Simulation summary

Within r2SCAN, CoPt2Ni(110) (Pmm2) (6.5 Å film) is found to have a calculated band gap of 0.00 eV.
Y2ZrZn3(10-10) (P-3m1) (8.4 Å film) was studied in r2SCAN, where its calculated band gap equals 0.00 eV.
SrO2 (Pnma) was studied in DD-RSH-CAM, where its calculated band gap equals 7.01 eV.
Within HSE06, InSn5(010) (Cmmm) (7.2 Å film) is found to have a calculated band gap of 0.00 eV.